Simulation summary

Calculations on Zn2Cd4Se3Te3 [P3m1] with PET-OMAD-S (machine-learned potential) yield a bulk modulus of 47 GPa. With SevenNet-0 (machine-learned potential), we obtain for Zr4ZnGeC2 [P-6m2] (+1.2% uniaxial strain along [11-20]) a volume of 17.2 Å³ per atom. Calculations on ordered Zr1.5Ti1.5C2 [P3m1] with GGA-PBEsol yield a lattice constant a of 3.179 Å, a lattice constant c of 15.75 Å, a density of 5.603 g/cm³ and a mean distance to the nearest neighbour of 2.169 Å. Calculations on ordered Sb2Se0.5Te2.5 [P1] with r²SCAN+D3(BJ) yield a volume of 31.8 Å³ per atom. Calculations on BiPd [P63/mmc] with GGA-PBEsol yield a density of states within about 0.2 eV of the Fermi level of 0.480 states/eV per atom. Calculations on Mg4SSeTe2 [Pm] (Pm order with 62% unlike pairs) with HSE06@PBE yield a computed band gap of 2.95 eV. Calculations on SnSb7 [R-3] with RPBE yield a computed band gap of 0.00 eV. Calculations on ordered GeS0.5Se0.25Te0.25 [Pm] (-1% biaxial strain in the (001) plane) with HSE06@PBE yield a computed band gap of 0.72 eV.